1. bond-breaking step NH<sub>3</sub>* → NH<sub>2</sub>* + hydrogen adatom on ruthenium (0001) with a preadsorbed CH<sub>2</sub>CHCHCH<sub>2</sub> density of 2.0 nm⁻², 1.02 nm² surface supercell: harmonic transition-state theory on rev-vdW-DF2 (remark: this method missed its lab check on clean surfaces' barriers) log10(k<sub>f</sub>/s⁻¹) at 200 °C 4.0, log10(k<sub>f</sub>/s⁻¹) at 300 °C 5.6, log10(k<sub>f</sub>/s⁻¹) at 400 °C 6.7, log₁₀(k_−1/s⁻¹), reverse step, per site with θ = 1 for each reacting adsorbate, T = 300 °C 1.8
2. elementary step cyclo[CH<sub>2</sub>CH<sub>2</sub>CH<sub>2</sub>CH<sub>2</sub>CH<sub>2</sub>CH<sub>2</sub>]* ⟶ cyclo[CH<sub>2</sub>CH<sub>2</sub>CH<sub>2</sub>CH<sub>2</sub>CH<sub>2</sub>CH]* + H* on the Si-terminated (111) facet of TiSi<sub>2</sub> in the C54 structure: harmonic transition-state theory on r2SCAN+rVV10//rev-vdW-DF2 (remark: the same calculation in rev-vdW-DF2 missed its lab check on barriers) log10(k<sub>f</sub>/s⁻¹) at 200 °C -2.8, log10(k<sub>f</sub>/s⁻¹) at 300 °C -0.2, log10(k<sub>f</sub>/s⁻¹) at 400 °C 1.6, log₁₀(k_−1/s⁻¹), reverse step, per site with θ = 1 for each reacting adsorbate, T = 300 °C 0.5, log10 of the reaction probability per incident gas molecule at 300 °C -11.9
3. *NH<sub>2</sub> → *NH + *H over Cu(111): harmonic transition-state theory on rev-vdW-DF2 (remark: this method missed its lab check on barriers) log10(k<sub>f</sub>/s⁻¹) at 200 °C -0.4, log10(k<sub>f</sub>/s⁻¹) at 300 °C 2.0, log10(k<sub>f</sub>/s⁻¹) at 400 °C 3.6, log₁₀(k_−1/s⁻¹), reverse step, per site with θ = 1 for each reacting adsorbate, T = 300 °C 4.8
4. surface reaction SiCl<sub>2</sub>F<sub>2</sub>* → SiClF<sub>2</sub>* + Cl* on the Ni-terminated δ-Ni<sub>2</sub>Si(100) surface (axes b < a < c): harmonic transition-state theory on RPBE//rev-vdW-DF2 (remark: the reactant is unbound in this method, so this means little) log10(k<sub>f</sub>/s⁻¹) at 200 °C 8.8, log10(k<sub>f</sub>/s⁻¹) at 300 °C 9.4, log10(k<sub>f</sub>/s⁻¹) at 400 °C 9.9
5. the reaction NH2NH* → NHNH* + H* on Ir(111) precovered with 13.6 F per nm², 1.03 nm² cell: harmonic transition-state theory on optB88-vdW//rev-vdW-DF2 (remark: the same calculation in rev-vdW-DF2 missed its lab check on clean surfaces' barriers; the barrier may be too high, as the path starts above the reactants' lowest state) log10(k<sub>f</sub>/s⁻¹) at 200 °C 1.2, log10(k<sub>f</sub>/s⁻¹) at 300 °C 3.4, log10(k<sub>f</sub>/s⁻¹) at 400 °C 4.9, log₁₀(k_−1/s⁻¹), reverse step, per site with θ = 1 for each reacting adsorbate, T = 300 °C 5.8
6. transfer of CO from adsorbed Rh(CO) to the Rh(111) surface, leaving a Rh adatom: harmonic transition-state theory on optB88-vdW//rev-vdW-DF2 (remark: the same calculation in rev-vdW-DF2 missed its lab check on barriers) log10(k<sub>f</sub>/s⁻¹) at 200 °C 9.3, log10(k<sub>f</sub>/s⁻¹) at 300 °C 9.9, log10(k<sub>f</sub>/s⁻¹) at 400 °C 10.4, log₁₀(k_−1/s⁻¹), reverse step, per site with θ = 1 for each reacting adsorbate, T = 300 °C 11.5
7. the reaction Ni(CO)2* → Ni(CO)* + CO* on Ni/Si-terminated NiSi(111): harmonic transition-state theory on optB88-vdW//rev-vdW-DF2 (remark: the same calculation in rev-vdW-DF2 missed its lab check on barriers; no saddle was found on the path) log10(k<sub>f</sub>/s⁻¹) at 200 °C 10.8, log10(k<sub>f</sub>/s⁻¹) at 300 °C 11.1, log10(k<sub>f</sub>/s⁻¹) at 400 °C 11.4, log₁₀(k_−1/s⁻¹), reverse step, per site with θ = 1 for each reacting adsorbate, T = 300 °C 8.4
8. the reaction AlI4* → AlI3* + I* on Al-terminated γ-TiAl(110): harmonic transition-state theory on optB88-vdW//rev-vdW-DF2 (remark: the same calculation in rev-vdW-DF2 missed its lab check on barriers; a reactant or product has no intact minimum) log10(k<sub>f</sub>/s⁻¹) at 200 °C 12.1, log10(k<sub>f</sub>/s⁻¹) at 300 °C 12.1, log10(k<sub>f</sub>/s⁻¹) at 400 °C 12.1
9. surface decomposition of SiHCl<sub>2</sub>* to SiCl<sub>2</sub>* + H* on the Si termination of TaSi<sub>2</sub>(10-12): harmonic transition-state theory on optB88-vdW//rev-vdW-DF2 (remark: the same calculation in rev-vdW-DF2 missed its lab check on barriers) log10(k<sub>f</sub>/s⁻¹) at 200 °C 11.4, log10(k<sub>f</sub>/s⁻¹) at 300 °C 11.7, log10(k<sub>f</sub>/s⁻¹) at 400 °C 11.9, log₁₀(k_−1/s⁻¹), reverse step, per site with θ = 1 for each reacting adsorbate, T = 300 °C 10.5
10. surface decomposition of SiBrN(CH<sub>3</sub>)<sub>2</sub>* to SiN(CH<sub>3</sub>)<sub>2</sub>* + Br* on the Si termination of NbSi<sub>2</sub>(10-12): harmonic transition-state theory on optB88-vdW//rev-vdW-DF2 (remark: the same calculation in rev-vdW-DF2 missed its lab check on barriers) log10(k<sub>f</sub>/s⁻¹) at 200 °C 7.3, log10(k<sub>f</sub>/s⁻¹) at 300 °C 8.4, log10(k<sub>f</sub>/s⁻¹) at 400 °C 9.2, log₁₀(k_−1/s⁻¹), reverse step, per site with θ = 1 for each reacting adsorbate, T = 300 °C 3.7
11. NH* + O* → OH* + N* on IrAl (110), mixed Al–Ir terminated surface: harmonic transition-state theory on r2SCAN+rVV10//rev-vdW-DF2 (remark: the same calculation in rev-vdW-DF2 missed its lab check on barriers) log10 k<sub>fwd</sub> (s⁻¹ per site, unit coverages) at 200 °C -4.4, log10 k<sub>fwd</sub> (s⁻¹ per site, unit coverages) at 300 °C -1.4, log10 k<sub>fwd</sub> (s⁻¹ per site, unit coverages) at 400 °C 0.8, log₁₀(k_−1/s⁻¹), reverse step, per site with θ = 1 for each reacting adsorbate, T = 300 °C 4.7
12. reaction Ta(CH3)* + H* → Ta* + CH4* on N-terminated ε-TaN(10-11): harmonic transition-state theory on RPBE//rev-vdW-DF2 (remark: the saddle is only one stage's, and another may be higher; DFT didn't follow the whole path) log10 k<sub>fwd</sub> (s⁻¹ per site, unit coverages) at 200 °C -3.0, log10 k<sub>fwd</sub> (s⁻¹ per site, unit coverages) at 300 °C 0.0, log10 k<sub>fwd</sub> (s⁻¹ per site, unit coverages) at 400 °C 2.0, log₁₀(k_−1/s⁻¹), reverse step, per site with θ = 1 for each reacting adsorbate, T = 300 °C 13.0
13. reaction CH<sub>3</sub>N(CH<sub>2</sub>)CH<sub>2</sub>CH(CH<sub>3</sub>)O* + O* → CH<sub>3</sub>N(CH)CH<sub>2</sub>CH(CH<sub>3</sub>)O* + OH* on the Ni(111) surface: harmonic transition-state theory on optB88-vdW//rev-vdW-DF2 (remark: the same calculation in rev-vdW-DF2 missed its lab check on barriers) log10 k<sub>fwd</sub> (s⁻¹ per site, unit coverages) at 200 °C 0.6, log10 k<sub>fwd</sub> (s⁻¹ per site, unit coverages) at 300 °C 2.8, log10 k<sub>fwd</sub> (s⁻¹ per site, unit coverages) at 400 °C 4.4, log₁₀(k_−1/s⁻¹), reverse step, per site with θ = 1 for each reacting adsorbate, T = 300 °C 3.2
14. the reaction Mo(N(CH3)2)3* → Mo(N(CH3)2)2* + N(CH3)2* on Si-terminated Mo3Si(110): harmonic transition-state theory on optB88-vdW//rev-vdW-DF2 (remark: the same calculation in rev-vdW-DF2 missed its lab check on barriers) log10(k<sub>f</sub>/s⁻¹) at 200 °C 8.0, log10(k<sub>f</sub>/s⁻¹) at 300 °C 9.0, log10(k<sub>f</sub>/s⁻¹) at 400 °C 9.6, log₁₀(k_−1/s⁻¹), reverse step, per site with θ = 1 for each reacting adsorbate, T = 300 °C 6.0
15. formation of CH<sub>2</sub>C(CH)NH<sub>2</sub>* and H* from CH<sub>2</sub>C(CH<sub>2</sub>)NH<sub>2</sub>* on the Mo/N-terminated β-Mo<sub>2</sub>N(001) slab: harmonic transition-state theory on r2SCAN+rVV10//rev-vdW-DF2 (remark: the same calculation in rev-vdW-DF2 missed its lab check on barriers; the program warned about an electronic state) log10(k<sub>f</sub>/s⁻¹) at 200 °C 8.4, log10(k<sub>f</sub>/s⁻¹) at 300 °C 9.1, log10(k<sub>f</sub>/s⁻¹) at 400 °C 9.7, log₁₀(k_−1/s⁻¹), reverse step, per site with θ = 1 for each reacting adsorbate, T = 300 °C 6.3
16. reaction Si2H6* → 2 SiH3* on Sc/Si-terminated ScSi(010) (axes c < a < b): harmonic transition-state theory on RPBE//rev-vdW-DF2 (remark: the barrier may be too low, as DFT didn't follow the whole path; an earlier saddle may be higher; the saddle is mainly another motion than the bond's breaking) log10(k<sub>f</sub>/s⁻¹) at 200 °C 8.8, log10(k<sub>f</sub>/s⁻¹) at 300 °C 9.7, log10(k<sub>f</sub>/s⁻¹) at 400 °C 10.2, log₁₀(k_−1/s⁻¹), reverse step, per site with θ = 1 for each reacting adsorbate, T = 300 °C 4.8, log10 of the reaction probability per incident gas molecule at 300 °C -0.1